First-principles data

Compound & Symmetry & Theory & Result \\
\hline
K2Mg2AsP & P4mm & r²SCAN+rVV10 & formation energy -0.83 eV/atom \\
MoHoO4Br & P-1 & r2SCAN & elastic modulus c45 1.6 GPa; elastic modulus c46 2.6 GPa; elastic modulus c56 3.8 GPa \\